{"formula": "hexagonal CaHgSn", "sg": "P63mc, #186", "case": "temperature: 300, doping: 20", "xc": "r²SCAN", "conductivity effective mass at an electron concentration of 10²⁰ cm⁻³ and 300 K [m₀]": 0.27, "complexity factor (n-type, 10²⁰ carriers/cm³, 300 K)": 12.7, "transport effective mass of holes for p = 10²⁰ cm⁻³ at 300 K [m₀]": 0.23, "p-type Fermi surface complexity factor Nv*K* at 10²⁰ cm⁻³ and 300 K": 2.0, "two-signed Seebeck coefficient at 300 K [uV/K]": 0}
{"formula": "rhombohedral Cu3KNa2Sb2", "sg": "R-3m, #166", "case": "temperature: 300, doping: 20", "xc": "r²SCAN", "conductivity effective mass at an electron concentration of 10²⁰ cm⁻³ and 300 K [m₀]": 0.28, "complexity factor (n-type, 10²⁰ carriers/cm³, 300 K)": 6.6, "maximum n-type power factor along the best axis at 300 K (τ = 10 fs) [μW/(cm K²)]": 22.4, "transport effective mass of holes for p = 10²⁰ cm⁻³ at 300 K [m₀]": 0.61, "p-type Fermi surface complexity factor Nv*K* at 10²⁰ cm⁻³ and 300 K": 1.9, "maximum p-type power factor along the best axis at 300 K (τ = 10 fs) [μW/(cm K²)]": 8.2}
{"formula": "Li4ThGe2", "sg": "R-3m", "case": "temperature: 300, doping: 20", "xc": "r²SCAN", "conductivity effective mass at an electron concentration of 10²⁰ cm⁻³ and 300 K [m₀]": 0.36, "complexity factor (n-type, 10²⁰ carriers/cm³, 300 K)": 4.6, "transport effective mass of holes for p = 10²⁰ cm⁻³ at 300 K [m₀]": 0.47, "p-type Fermi surface complexity factor Nv*K* at 10²⁰ cm⁻³ and 300 K": 3.2, "two-signed Seebeck coefficient at 300 K [uV/K]": 2}
{"formula": "rhombohedral Bi2ClS", "sg": "R-3m, #166", "case": "temperature: 300, doping: 20", "xc": "r²SCAN", "conductivity effective mass at an electron concentration of 10²⁰ cm⁻³ and 300 K [m₀]": 0.36, "complexity factor (n-type, 10²⁰ carriers/cm³, 300 K)": 6.9, "transport effective mass of holes for p = 10²⁰ cm⁻³ at 300 K [m₀]": 0.27, "p-type Fermi surface complexity factor Nv*K* at 10²⁰ cm⁻³ and 300 K": 10.6, "two-signed Seebeck coefficient at 300 K [uV/K]": 0}
{"formula": "HoAgPF", "sg": "P4/nmm", "case": "temperature: 300, doping: 20", "xc": "r²SCAN", "conductivity effective mass at an electron concentration of 10²⁰ cm⁻³ and 300 K [m₀]": 0.26, "complexity factor (n-type, 10²⁰ carriers/cm³, 300 K)": 1.2, "maximum n-type power factor along the best axis at 300 K (τ = 10 fs) [μW/(cm K²)]": 3.3, "transport effective mass of holes for p = 10²⁰ cm⁻³ at 300 K [m₀]": 0.42, "p-type Fermi surface complexity factor Nv*K* at 10²⁰ cm⁻³ and 300 K": 3.9, "maximum p-type power factor along the best axis at 300 K (τ = 10 fs) [μW/(cm K²)]": 16.5}
{"formula": "fcc terbium(III) hydride", "xc": "r²SCAN", "remark": "4f levels left out", "conductivity effective mass at an electron concentration of 10²⁰ cm⁻³ and 300 K [m₀]": 0.65, "transport effective mass of holes for p = 10²⁰ cm⁻³ at 300 K [m₀]": 0.40, "complexity factor (n-type, 10²⁰ carriers/cm³, 300 K)": 4.2, "p-type Fermi surface complexity factor Nv*K* at 10²⁰ cm⁻³ and 300 K": 2.0, "undoped Seebeck coefficient at 300 K on which both scattering models agree [uV/K]": 0}